We ran HSE06-D3//r²SCAN+rVV10 on Br2 adsorbed on Si(111), with one H on each top Si atom (coverage 0.87 per nm², reacted: split into 2 × Br (on Si), 1 Br-Br bond opened) (remark: not checked against measurements; other products may be lower) and found that its reactive adsorption energy relative to the gas-phase molecule (negative = exothermic) is -2.05 eV.
We ran DFT (r2SCAN) on hexagonal wurtzite Al0.67Sc0.33N with a cation-site Be fraction of 8.33% and an anion-site O fraction of 8.33% (σ = 0, single SQS configuration, Al28Sc16Be4N44O4) (remark: the same calculation in r2SCAN+rVV10 missed its lab check) and found that its ordinary component of the high-frequency dielectric tensor, E ⊥ c is 4.81 and its high-frequency dielectric constant parallel to the c axis is 5.09.